Simulation summary

DFT-PBEsol gives La2AgAuIn2Ga4 [C2] a bulk modulus of 81 GPa. HSE06+D3 predicts that montroydite (mercury(II) oxide) (+2% biaxial strain in the (001) plane) (remark: without LO-TO splitting) has a top optical phonon of 628 cm-1. PET-OMAD-S+D3(BJ) (machine-learned potential) predicts that Cd5 S1 Se2 Te2 [R3m] has an elastic constant C44 of 10.51 GPa, a Poisson's ratio (Hill average) of 0.381, a longitudinal speed of sound in a polycrystal of 3.464 km/s, a transverse speed of sound in a polycrystal of 1.519 km/s and an elastic Debye temperature of 166.8 K. DFT-HSE06 gives Ge2 Pb2 Se1 Te3 [R-3m] (remark: doubtful) a mean electron mass of 0.12 m_e. DFT-HSE06 predicts that Br1 F1 Sn1 [C2/m] (at 4 GPa) has a theoretical smallest direct gap of 2.859 eV. DFT-HSE06 gives chromium gallium carbide (Cr<sub>2</sub>GaC) [R3m] a volume of 10.7 Å³/atom. optB86b-vdW predicts that ordered Zr<sub>0.5</sub>Hf<sub>1.5</sub>Ta [P4/mmm] has a volume of 20.4 Å³/atom. SOGGA predicts that Ba1 C2 Fe2 [I4/mmm] (-3% biaxial strain in the (001) plane) has a lowest optical phonon at the zone centre (negative if imaginary) of 98.46 cm⁻¹.